Calculated properties

TASK gives an O vacancy with added 2 H near the interface of amorphous Al2O3 on amorphous InGaZnO4 (0.6 Å into the amorphous Al2O3 from interface 1) (remark: one site in one model; shallow levels aren't counted; the passivant doesn't stay bonded at the defect) a stable charge with the Fermi level at the VBM of amorphous InGaZnO4 of 4 e and a stable charge with the Fermi level at the CBM of amorphous InGaZnO4 of 2 e. a mean-field microkinetic model on optB88-vdW//rev-vdW-DF2 (worse than guessing on published processes) gives NiAl-on-NiAl(110) thermal ALD (Al/Ni-terminated starting surface, NiCl2 pulse, then Al(CH3)3 pulse, then H2 pulse) (doses: 10 Pa for 2 s then 100 Pa for 10 s then 100 Pa for 10 s, with 5 s purges) (remark: this model missed its lab check; growth from the precursor alone may be false; self-limited growth, off the film's composition, with solid C favoured; the amount may depend on the film's assumed reach) a net Al growth per cycle (400 °C) of 24 atoms/nm² and a net Ni growth per cycle (400 °C) of 16 atoms/nm². ωB97X-D3(BJ) gives gaseous Htriaz (name: 1,3-diisopropyltriazene) a Hirshfeld charge on each CH3 group of 0.01 e, a least positive Hirshfeld charge on one CH group of 0.04 e, a most positive Hirshfeld charge on one CH group of 0.06 e, a least positive Hirshfeld charge on one N atom that bears no H of -0.13 e, a most positive Hirshfeld charge on one N atom that bears no H of -0.06 e and a Hirshfeld charge on the NH group of 0.03 e. B2GP-PLYP-D3(BJ)//ωB97X-D3(BJ) gives the gas-phase dissociative ionization e⁻ + SeMe(NCO) → SeMe + NCO⁺ + 2 e⁻ (remark: not checked against measurements) a thermochemical threshold energy at 0 K of 14.39 eV. HSE06 on r2SCAN+rVV10 geometries predicts that wurtzite ZnO with Ca on 33.3% of the cation sites (stress-free, one quasi-random Zn32Ca16O48 cell, uniform polarization reversal through the layered hexagonal structure) (remark: not checked against measurements) has a switching barrier of 70.0 meV per formula unit. rev-vdW-DF2 predicts that the surface reaction HF(ads) → F(ads) + H(ads) on Al/Ir-terminated IrAl(110) (remark: not checked against measurements) has a reaction energy (each species adsorbed separately) of -0.98 eV. r2SCAN with a full core hole predicts that an O atom (neighbours Ga at 1.81 Å (which has 4 O), Ga at 1.85 Å (4 O), Zn at 1.95 Å (4 O)) in amorphous phase of InGaZnO4 (3 K/ps quench) (defect-free, quenched sample 4, 1 eV broadening, energy scale calibrated to ZnO's measured peak) (remark: not checked against measurements; a learned potential made the glass) has a peak cross-section of the O K-edge absorption (1st of 3 peaks) of 0.72 Mb, a peak cross-section of the O K-edge absorption (2nd of 3 peaks) of 1.21 Mb and a peak cross-section of the O K-edge absorption (3rd of 3 peaks) of 0.51 Mb. DD-r2SCAN predicts that a S-for-O substitution (S_{O}) in alpha-Al2O3 (net spin 0 μB at charge +4 and 1 μB at charge +3) (remark: it has rearranged away from the named sites; one charge is never the lowest (negative U); an unsure charge correction; such values missed their lab check) has an emission width at 0 K (hole capture at charge +3) of 0.87 eV. r2SCAN+rVV10 with PBEsol's Born charges and ε∞ predicts that a rutile cell of 8 TiO2 formula units in which hafnium replaces 1 of the titanium atoms ((101) film clamped to the lattice of MoO2, space group P1, the ideal rutile cell's axes, single domain at 0 K and fixed strain) (remark: this method missed its lab check; for one orientation of the dopants; the cell is polar, so this may be a frozen ferroelectric's response; r2SCAN+rVV10 missed a lab check of how strain shifts anatase's soft mode; undoped rutile TiO2 comes out much too soft) has a polarization induced by 1 MV/cm (normal to the film, in the softer sense) of 14.75 μC/cm² and an energy density stored at 1 MV/cm (normal to the film, in the softer sense) of 6.19 J/cm³. rev-vdW-DF2 predicts that the ZrS2 (top)/H-MoTe2 (bottom) bilayer with antiparallel alignment and AbA AcB stacking (sites lettered from the bottom, anions in capitals, strained to a common lattice) (remark: not checked against measurements; rough, as the gap is nearly or fully closed; sensitive to the choice of valence shells) has an energy relative to AbA BaC stacking of 69.29 meV per unit cell and an interlayer spacing between the facing atomic planes of 3.725 Å. DFT-PBEsol predicts that Ga solute occupying a host-atom site in the Σ5 (310)/[001] symmetric tilt GB of fcc Ag (one Ga atom per 0.27 nm² of boundary, pulled along its normal at 0 K with the lateral lattice held, 40-site bicrystal 4.1 Å across at its narrowest with boundaries 13 Å apart, strain counted from the clean bicrystal's length, tension positive) (remark: not fully relaxed) has a normal stress (at 15% strain) of 7.1 GPa. HSE06-D3(BJ)//r2SCAN+rVV10 gives the etch step (*Si)2(*SiBr)SiBr → the surface without it + SiBr2(g) (SiBr2 leaving, with its neighbour's Br; once the site has reacted with 1 Br2) on adsorbate-free Si(100)-p(2×2), buckled dimers (1.18 nm² cell) (remark: r2SCAN+rVV10 missed its lab check on desorption; for the first to leave a perfect terrace) a reaction energy (to the separated products) of 5.94 eV and a desorption energy of the gaseous product of 2.91 eV.